Calculations on the etch step (*O)Si(OH)3 + H2O(g) → *OH + Si(OH)4(g) (H2O breaking the last Si-O back bond, with a neighbouring group of the surface as the proton's relay; once the site has reacted with 2 H2O) on a-SiO<sub>2</sub> (4.1 OH/nm²) (at the Si that starts bonded to O at 1.61, O at 1.61, O at 1.63 and O at 1.65 Å, whose 1.63 Å bond breaks, 1.45 nm² cell) with transition-state theory on HSE06-D3(BJ)//r2SCAN+rVV10 (remark: r2SCAN+rVV10 missed its lab check on barriers; one patch of a glass that a learned potential made; one site of one small amorphous model; the products lie above the transition state; the surface is metastable, as it has a lower form) yield a log₁₀[r(1 Torr, 250 °C)/s⁻¹] for reaction from the gas phase (r per free site) of -7.0, a log₁₀[r(1 Torr, 600 °C)/s⁻¹] for reaction from the gas phase (r per free site) of -4.0, a log10 of the rate constant in s⁻¹ for passage from the adsorbed state through the TS at 25 °C of -12.8, a log10 of the rate constant in s⁻¹ for passage from the adsorbed state through the TS at 250 °C of -2.8 and a log10 of the rate constant in s⁻¹ for passage from the adsorbed state through the TS at 600 °C of 2.5.
Calculations on the etch step (*Ge)2(*SiH)SiH + HCl(g) → (*Ge)2SiHCl + *SiH2 (HCl breaking the Si-Si dimer bond; Ge in place of two of the site's Si neighbours) on Si(100)-(2×1), with one H on each dimer atom (1.18 nm² cell) with transition-state theory on r2SCAN+rVV10 (remark: this method missed its lab check on barriers) yield a log10 of the rate of passing over the activation barrier in s⁻¹ per available site, gas reactant at 1 Torr, 25 °C of -16.3, a log10 of the rate of passing over the activation barrier in s⁻¹ per available site, gas reactant at 1 Torr, 250 °C of -7.9, a log10 of the rate of passing over the activation barrier in s⁻¹ per available site, gas reactant at 1 Torr, 600 °C of -3.4 and a lg(k/s⁻¹) at 25 °C, reactant already adsorbed of -9.6.